{"formula": "AgS₈Sc₅", "sg": "F4̄3m", "case": "ε_biax = +1% in the (111) plane", "xc": "hybrid DFT (HSE06)", "calculated VBM–CBM gap [eV]": 2.43}
{"formula": "FeNi₂Ta", "sg": "P4/mmm", "xc": "MS1", "remark": "doubtful: it includes the strain energy of another functional's geometry", "heat of formation [eV per atom]": -0.22}
{"formula": "Ga₃LaNi", "sg": "I4mm", "case": "under uniaxial strain of -0.75% in the [001] direction", "xc": "DFT (r2SCAN)", "volume per atom [Å^3/atom]": 18.6}
{"formula": "Al₅As₄InP₂", "sg": "P3m1", "case": "[11̄00] axis strained by +2%, remaining dimensions unchanged", "xc": "evGW@r²SCAN", "calculated min. direct gap [eV]": 2.051}
{"formula": "HfIrAu", "sg": "Cmcm", "xc": "HISS", "calculated VBM–CBM gap [eV]": 0.00}
{"formula": "Cd4Mg2SeTe5", "sg": "Cm", "xc": "DFT (r2SCAN)", "harmonic mean of the directional hole effective masses [m_e]": 0.292}
{"formula": "SnGeSi7C3", "sg": "Cm", "case": "-3% biaxial strain in the (001) plane", "xc": "PET-OMat-S (machine-learned potential)", "volume per atom [Å^3/atom]": 15.3}
{"formula": "AgGaP₂Se₆", "sg": "P3̄1c", "case": "ε_biax = -1% in the (0001) plane", "xc": "rev-vdW-DF2", "electron band mass [m_e]": 0.17}
{"formula": "P₂Rb₂SSc₂", "sg": "I4/mmm", "xc": "DFT (r2SCAN)", "calculated VBM–CBM gap [eV]": 0.00}
{"formula": "S₃Sn₂Te", "sg": "P3m1", "case": "under uniaxial strain of -3% in the [11̄00] direction", "xc": "rev-vdW-DF2", "calculated VBM–CBM gap [eV]": 0.00}
{"formula": "CaCd₂S₃", "sg": "C2/m", "case": "in the unit cell of CaMg₂S₃", "xc": "DFT (LDA)", "harmonic mean of the directional hole effective masses [m_e]": 0.424}
{"formula": "Re₂S₇Ta₂Te", "sg": "P3m1", "xc": "r²SCAN+D3(BJ)", "volume per atom [Å^3/atom]": 19.4}
{"formula": "IrNi₅TaTi", "sg": "Pmm2", "case": "ε_biax = -1.5% in the (010) plane", "xc": "SCAN", "remark": "doubtful: the average over energy may be far from the value at the Fermi level itself, and can even change the other way", "N(E) within ~0.2 eV of EF [states/eV per atom]": 0.279}
{"formula": "Al₆Co₃Ni", "sg": "Amm2", "xc": "PET-OMat-S (machine-learned potential)", "bulk modulus B [GPa]": 143}
{"formula": "Ir₅Sn₂", "sg": "P4/mmm", "xc": "DFT (PBEsol)", "elastic modulus C33 [GPa]": 234.2, "elastic modulus C44 [GPa]": 93.23, "ν_VRH": 0.353, "polycrystalline P-wave velocity [km s⁻¹]": 4.265, "polycrystalline transverse sound velocity [km s⁻¹]": 2.034, "θD from the mean sound velocity [K]": 265.8}
{"formula": "AgPd₂", "sg": "I4/mmm", "xc": "PET-OMat-S (machine-learned potential)", "GH [GPa]": 45.25, "VRH-averaged elastic modulus E [GPa]": 122.1, "elastic modulus C11 [GPa]": 213.9, "elastic modulus C12 [GPa]": 70.39, "elastic modulus C13 [GPa]": 119.9, "elastic modulus C33 [GPa]": 168.3}